GGA-PBE predicts that ZnCuCo4S8 (F-43m) has a DOS within ~0.4 eV of E_F of 0.360 states/eV per atom and a CuCo2S4–ZnCo2S4 mixing energy (I41/amd endmembers as reference) of 7.747 meV per atom.
GGA-PBE predicts that neutral lanthanum on the potassium site in rhombohedral KLaTe2 (R-3m, No. 166) (28-atom cell, chemical potentials of the pure elements) has an energy of formation of 0.37 eV.
PBE+D3 predicts that a neutral missing hydrogen atom in tetragonal SrBaH4 (P4/mmm, No. 123) (24-atom cell, chemical potentials of the pure elements) has an energy of formation of 0.89 eV.
PBE+D3(BJ) gives monoclinic AlNbN2Br2 (Pm, No. 6) a volume per atom of 17.3 Å^3/atom.
PET-MAD-S 1.6 (machine-learned potential) gives orthorhombic TaNb3N4 (Imm2, No. 44) a bulk modulus of 274 GPa.
HSE06@PBE gives a neutral Se-on-S antisite (site 2 of 2) in Zn6S2Se3Te (P3m1) (36-atom cell) (remark: doubtful: the cell may not be fully relaxed) a theoretical largest eigenvalue gap in the neighborhood of the Fermi level of 1.229 eV and a theoretical HOMO-LUMO gap of 1.229 eV.
DFT-LDA predicts that triclinic AgAlCl4 (P-1, No. 2) has a theoretical electronic band gap of 2.56 eV.
HSE06@PBE predicts that trigonal LaYO3 (P3m1, No. 156) has a theoretical largest eigenvalue gap in the neighborhood of the Fermi level of 5.836 eV and a theoretical HOMO-LUMO gap of 5.836 eV.
PBE+D3(BJ) gives Na substituting for Mg (next to 6 Br) in Mg2Br3I (P3m1) (1 in 8) (remark: doubtful: the moment doesn't fit the electron count, so bands are partly filled on this k-mesh) a total magnetic moment per cell of 0.557 μ_B and a largest local spin magnetic moment μ_spin of 0.052 μ_B.
PBE+D3 predicts that antimony on the silicon site in monoclinic ZnSnSi2O7 (C2, No. 5) (substitution level 1/6) has a theoretical largest eigenvalue gap in the neighborhood of the Fermi level of 1.853 eV and a theoretical HOMO-LUMO gap of 0.000 eV.
PET-OMat-S (machine-learned potential) predicts that the (10-10) surface of trigonal Pb6S5Se (P-3m1, No. 164) (t_film = 3.6 Å) has a surface energy γ of 0.36 J m-2.
GGA-PBEsol predicts that the (11-20) surface of L11 PtCu (R-3m) (5.4 Å film) has a work function φ of 5.17 eV.